Simulation summary

compound, symmetry, case, functional, remark, result
SiGe, P3̄m1, "+2.4% (0001) biaxial strain, out-of-plane dimension fixed", DFT-PBEsol, -, lowest zone-center optical phonon frequency (negative if imaginary) 54.35 1/cm
TaSiC₂, P6₃mc, -, SevenNet-0 (machine-learned potential), doubtful: it relaxed to a cell whose proportions differ from the given one's by over 8%, lowest zone-center optical phonon frequency (negative if imaginary) 65.46 1/cm
LaBiFe2O6, P4/mmm, -, MACE-MPA-0 (machine-learned potential), -, lowest zone-center optical phonon frequency (negative if imaginary) -173.8 1/cm
antiperovskite Sr3SnO, Pm-3m, -1% uniaxial strain along [110], DFT-PBE, -, lowest zone-center optical phonon frequency (negative if imaginary) 75.04 1/cm
SnO2, P42/mnm, on the lattice of WO2, DFT (r2SCAN), -, lowest zone-center optical phonon frequency (negative if imaginary) -47.49 1/cm
Li₂NaPb, Fm3̄m, -, DFT-PBEsol, -, lowest zone-center optical phonon frequency (negative if imaginary) 132.7 1/cm
layered perovskite Sr₂MoO₄, -, -, DFT (r2SCAN), -, lowest zone-center optical phonon frequency (negative if imaginary) 106.9 1/cm
GeC, Pnnm, on the lattice of SiC, SevenNet-l3i5 (machine-learned potential), -, lowest zone-center optical phonon frequency (negative if imaginary) 84.91 1/cm
SnSi₇, P4̄3m, -, GFN1-xTB (tight binding), -, lowest zone-center optical phonon frequency (negative if imaginary) 70.42 1/cm
FePtPd₆, Cmcm, -, EAM (force field), -, lowest zone-center optical phonon frequency (negative if imaginary) 79.77 1/cm
B1 lead(II) telluride, -, uniaxial strain ε = +1% along [001], DFT-PBE, -, lowest zone-center optical phonon frequency (negative if imaginary) 15.13 1/cm
K₅PS₄Cl₂, Amm2, using the Ag₅PS₄Cl₂ cell parameters, DFT-PBEsol, -, lowest zone-center optical phonon frequency (negative if imaginary) -100.0 1/cm; ε_∞ (isotropic average) 3.757; isotropically averaged refractive index n(λ → ∞) 1.938
GeBiSbTe₄, R3m, -, DFT (LDA), -, lowest zone-center optical phonon frequency (negative if imaginary) 37.86 1/cm
Ti5Mo2C3N4, Cm, -, MACE-MPA-0 (machine-learned potential), -, lowest zone-center optical phonon frequency (negative if imaginary) 90.63 1/cm
D019 Ti₃Ga, -, biaxially strained by +0.75% in the (0001) plane, DFT (r2SCAN), -, lowest zone-center optical phonon frequency (negative if imaginary) 140.6 1/cm
MoSTe, R3m, biaxially strained by +3% in the (0001) plane, PBE+D3(BJ), -, lowest zone-center optical phonon frequency (negative if imaginary) 160.9 1/cm